## In3O4Cl [P4/mmm]
PBE results
remark: doubtful
DOS within ~0.2 eV of EF: 0.031 states/eV per atom

## TaSiCSn [Pmm2], pressure: 5 GPa
PBEsol results
DOS within ~0.2 eV of EF: 0.493 states/eV per atom

## Ta5NbC3 [Cm]
optB88-vdW results
DOS within ~0.2 eV of EF: 0.246 states/eV per atom

## ZrNb2CN2 [I4/mmm], biaxial ε∥ = +1.5%, (110) plane
PBE results
DOS within ~0.2 eV of EF: 0.409 states/eV per atom

## LaPd2 [P6/mmm], (0001)-plane biaxial strain: +2%, cell clamped out of plane
PBE results
DOS within ~0.2 eV of EF: 0.569 states/eV per atom
average electron speed at the Fermi level: 4.489 10⁵ m/s
elastic strain energy: 14.13 meV/atom
average in-plane stress (σxx + σyy)/2 (tensile > 0): 4.701 GPa

## CrMoN2 [P-3m1], biaxial ε∥ = -1.2%, (0001) plane
PBE results
remark: doubtful
DOS within ~0.2 eV of EF: 0.670 states/eV per atom
average electron speed at the Fermi level: 4.480 10⁵ m/s
elastic strain energy: 5.673 meV/atom
average in-plane stress (σxx + σyy)/2 (tensile > 0): -8.401 GPa

## TiCrP [P-62m], pressure: 15 GPa
r²SCAN results
DOS within ~0.2 eV of EF: 0.446 states/eV per atom

## MnGa2Al [Fm-3m], on the lattice of MnPt2Al
PBE results
DOS within ~0.2 eV of EF: 0.719 states/eV per atom
average electron speed at the Fermi level: 4.939 10⁵ m/s
spin polarization P close to the Fermi level: -42.54 %
largest atomic spin magnetic moment: 3.313 μ_B

## HfTaAlC [P-3m1], uniaxial [0001] strain of +2.4%
PBE results
DOS within ~0.2 eV of EF: 0.338 states/eV per atom
elastic strain energy: 6.461 meV/atom
σ (uniaxial, tension positive): 5.324 GPa

## bcc rubidium
PBE results
DOS within ~0.2 eV of EF: 0.903 states/eV per atom
average electron speed at the Fermi level: 7.339 10⁵ m/s
ħω_p (directional average): 3.739 eV
ρ0λ averaged over transport directions: 25.67 10⁻¹⁶ Ω m²
experimental value: plasma energy 3.65 eV (from optical plasma edge, core polarisation neglected)

## ordered Mo0.5W0.5N [P-6m2], biaxial ε∥ = -1%, (0001) plane
PBEsol results
DOS within ~0.2 eV of EF: 0.518 states/eV per atom
elastic strain energy: 4.583 meV/atom
average in-plane stress (σxx + σyy)/2 (tensile > 0): -7.176 GPa

## HfTiV2N4 [P2/m], (001)-plane biaxial strain: +3%, cell clamped out of plane
PBEsol results
DOS within ~0.2 eV of EF: 0.574 states/eV per atom
elastic strain energy: 34.62 meV/atom
average in-plane stress (σxx + σyy)/2 (tensile > 0): 18.60 GPa

## Sr2PbNbO6 [Fm-3m]
rSCAN results
DOS within ~0.2 eV of EF: 0.179 states/eV per atom

## ScMg3 [Pm-3m]
PBEsol results
DOS within ~0.2 eV of EF: 0.905 states/eV per atom
average electron speed at the Fermi level: 4.291 10⁵ m/s
shear modulus (VRH average): 16.93 GPa
Hill Young's modulus EH: 45.17 GPa
second-order elastic constant C11: 48.66 GPa
second-order elastic constant C12: 43.56 GPa

## ZrN [Fm-3m], on the lattice of TiN
r²SCAN results
DOS within ~0.2 eV of EF: 0.249 states/eV per atom
average electron speed at the Fermi level: 12.57 10⁵ m/s

## MoCr6Co [P-6m2], in the MoRe6Co lattice
PBE results
remark: doubtful
DOS within ~0.2 eV of EF: 1.903 states/eV per atom